MnZnOS(112̄0) in P3m1, #156, 5.5 Å thick film by GGA-PBE -> net magnetic moment μ 1.2 μB per atom
NiFe in P4/nmm, (100) surface, 5.0 Å film by GGA-PBE -> net magnetic moment μ 1.7 μB per atom
Fe2O3 in R-3c by SCAN -> net magnetic moment μ 1.5 μB per atom [experimental value: Fe2O3 (γ (maghemite), cubic): saturation moment per atom = 0.48 μB]
CoPdNi(110) in I4mm, #107, 9.2 Å thick film by GGA-PBE -> net magnetic moment μ 1.0 μB per atom
CoFe in Cmme, #67 by revPBE -> net magnetic moment μ 2.2 μB per atom [experimental value: CoFe (CsCl type (B2), Pm-3m): saturation moment per atom = 2.35 μB (atomically ordered)]
Ni₂MnGa(100) in I4/mmm, #139, 7.5 Å thick film by r²SCAN -> net magnetic moment μ 1.2 μB per atom
TiCrN₂(110) in P4/mmm, #123, 6.2 Å thick film by HSE -> net magnetic moment μ 0.8 μB per atom
L10 CoPt in P4/mmm, (110) surface, 5.6 Å film by GGA-PBEsol -> net magnetic moment μ 1.3 μB per atom
VSnS₄ in P2/m, #10, two-dimensional (2D) nanosheet, 1 ML by PBE+D3(BJ) -> net magnetic moment μ 0.1 μB per atom
Mo₂WFe₃Ge₂ in Pmm2, #25 by rSCAN -> net magnetic moment μ 0.9 μB per atom
Fe₂RhCo in P4/mmm, #123 by GGA-PBE -> net magnetic moment μ 2.1 μB per atom
Mn₃Ge(0001) in P6₃/mmc, #194, 4.1 Å thick film by GGA-PBEsol -> net magnetic moment μ 0.7 μB per atom
manganese aluminum germanide, (100)-cut slab, thickness of about 10 Å, with substitution of the outermost Mn by Cr by r²SCAN -> net magnetic moment μ 0.9 μB per atom
PtNi₃, (111)-cut slab, ~8 Å thick by GGA-PBEsol -> net magnetic moment μ 0.6 μB per atom
MgCdZnCuO₄ in Pm, #6 by HSE -> net magnetic moment μ 0.1 μB per atom
IrV, (110) film, about 8 Å thick, with Pt for the outermost Ir by GGA-PBEsol -> net magnetic moment μ 0.1 μB per atom